1. In3AlP2As2 (Amm2), +1% uniaxial strain along [001]: GGA-PBEsol energy relative to the unstrained structure 0.454 meV/atom, σ_uniaxial (tensile > 0) 0.581 GPa
2. Ga4P3Sb (P3m1): GGA-PBEsol ΔHf -0.27 eV/atom
3. D022 TaPd3 (I4/mmm), +3.6% uniaxial strain along [100], other dimensions held: EAM (force field) energy relative to the unstrained structure 10.30 meV/atom, σ_uniaxial (tensile > 0) 5.153 GPa
4. Sc3CoIrSn (I4/mmm): PBEsol+DMFT maximum dynamically screened moment of a d shell in the paramagnetic state 0.361 μ_B, largest unscreened (instantaneous) d-shell local moment 1.467 μ_B, mass enhancement m*/m 1.345
5. WVC (P-3m1): GGA-PBEsol room-temperature resistivity 11.3 micro-ohm cm
6. MgLuNO (P4/mmm), on the lattice of MgScNO: DFT-LDA calculated minimum vertical band gap 0.186 eV
7. Rb2MnSnS4 (I-42m): DFT-LDA (remark: doubtful: it includes the strain energy of another functional's geometry) ΔHf -0.88 eV/atom
8. B11 TiAg, +1.2% shear strain between [100] and [001]: GGA-PBEsol electronic density of states near the Fermi level (within about 0.2 eV) 0.464 states/eV per atom, mean magnitude of the group velocity on the Fermi surface 3.912 10⁵ m/s, energy relative to the unstrained structure 0.496 meV/atom, σ_shear 0.798 GPa